Simulation summary

Formula  Space group  System  Theory  Energy difference ΔE with respect to the unstrained lattice [meV/atom]  Stress along the uniaxial loading direction (positive for tension) [GPa]
SnSiO4  #3  +3% uniaxial strain along [100]  MACE-MPA-0 (machine-learned potential)  2.761  1.994